{"compound": "MgO4Pb3", "space_group": "I4mm, No. 107", "method": "rev-vdW-DF2", "max. Γ phonon freq. (computed cell) [1/cm]": 527.6}
{"compound": "ordered Ta0.5Nb0.5Te4", "space_group": "P422, No. 89", "method": "DFT (PBE)", "remark": "doubtful: the k-mesh, or the interpolation on it, may be too coarse", "max. Γ phonon freq. (computed cell) [1/cm]": 208.2}
{"compound": "arsenic(V) fluoride", "space_group": "I4/m, No. 87", "method": "PBE+D3(BJ)", "max. Γ phonon freq. (computed cell) [1/cm]": 745.8}
{"compound": "ClF3H2In2", "space_group": "Fmmm, No. 69", "method": "DFT (PBEsol)", "max. Γ phonon freq. (computed cell) [1/cm]": 1691}
{"compound": "ordered Mg0.75Zn0.25Se", "space_group": "Cmmm, No. 65", "method": "DFT (PBEsol)", "max. Γ phonon freq. (computed cell) [1/cm]": 318.0}
{"compound": "ordered Hf0.25Zr0.75SiS", "space_group": "I4mm, No. 107", "method": "DFT (PBE)", "max. Γ phonon freq. (computed cell) [1/cm]": 401.3, "mixing enthalpy with respect to P4/nmm ZrSiS and P4/nmm HfSiS [meV atom⁻¹]": -0.040}
{"compound": "ordered InSb0.25As0.5P0.25", "space_group": "P-42m, No. 111", "method": "DFT (PBEsol)", "max. Γ phonon freq. (computed cell) [1/cm]": 283.2, "mixing enthalpy with respect to P-43m In4As3P and P-43m In4Sb3P [meV atom⁻¹]": 12.99}
{"compound": "AgH4NaPd", "space_group": "I-4m2, No. 119", "method": "DFT (PBE)", "max. Γ phonon freq. (computed cell) [1/cm]": 1793}
{"compound": "ordered Sc0.25Al0.75N", "space_group": "Pm-3m, No. 221", "method": "DFT (LDA)", "max. Γ phonon freq. (computed cell) [1/cm]": 722.1, "mixing enthalpy with respect to Fm-3m ScN and Fm-3m AlN [meV atom⁻¹]": 169.9}
{"compound": "Ba2SrSnHf4O12", "space_group": "I4/mmm", "method": "DFT (PBE)", "max. Γ phonon freq. (computed cell) [1/cm]": 808.5}
{"compound": "Zn4SiGe3N8", "space_group": "P1", "method": "DFT (r2SCAN)", "max. Γ phonon freq. (computed cell) [1/cm]": 849.5, "mixing enthalpy with respect to P21/c ZnGeN2 and P21/c ZnSiN2 [meV atom⁻¹]": 3.398}
{"compound": "ordered Mg2Sn0.5Ge0.5O2Se2", "space_group": "Cm, No. 8", "method": "SevenNet-l3i5 (machine-learned potential)", "max. Γ phonon freq. (computed cell) [1/cm]": 739.9}
{"compound": "KGeI3", "space_group": "R3m", "method": "DFT (LDA)", "max. Γ phonon freq. (computed cell) [1/cm]": 173.2}
{"compound": "ordered MgSn0.5Ge0.5O2", "space_group": "Pm, No. 6", "method": "SevenNet-l3i5 (machine-learned potential)", "max. Γ phonon freq. (computed cell) [1/cm]": 559.8}
{"compound": "Cs2CdHgBr6", "space_group": "Fm-3m", "method": "DFT (r2SCAN)", "max. Γ phonon freq. (computed cell) [1/cm]": 177.0}
{"compound": "InS4Tl3", "space_group": "I422, No. 97", "method": "DFT (PBEsol)", "max. Γ phonon freq. (computed cell) [1/cm]": 295.2}